- HfTaV (space group P3m1): r²SCAN density of electronic states g(E) within roughly 0.4 eV on either side of the Fermi level 0.860 states/eV per atom, spin polarization around the Fermi energy -21.82 %, largest atomic spin magnetic moment 1.856 μB
- Ir3Si (space group I4/mcm), Ge substituting for Si, 12.5% Ge: r²SCAN density of electronic states g(E) within roughly 0.4 eV on either side of the Fermi level 0.544 states/eV per atom
- orthorhombic SnWTa2 (space group Ama2, orthorhombic): PBEsol ΔHf 0.0 eV per atom
- laitakarite (Bi4Se3) (space group R-3m), C substituting for Se (3-fold site), 1 in 12: vdW-DF2 substitution energy 4.4 eV